First-principles data

optB88-vdW predicts that Bi₃SbS₂Te₃Se (space group Cm) has a mixing enthalpy with respect to Cm Bi₃SbS₂Te₄ and Cm Bi₃SbS₂Se₄ of 7.458 meV/atom.